Computed values

single Ta adatom on a free-standing pristine 1H-MoS2 monolayer by r2SCAN+rVV10 (remark: not checked against measurements; a lower state that displaces an atom of the sheet isn't counted) => barrier to pass through the sheet from its deepest site 2.12 eV